* ordered Ga$_{0.5}$Al$_{0.5}$Sb$_{0.5}$As$_{0.5}$ in Pm: DFT-LDA formation energy -0.23 eV/atom
* Nb$_{3}$W$_{2}$Mo in P3m1: MACE-MPA-0 (machine-learned potential) formation energy -0.06 eV/atom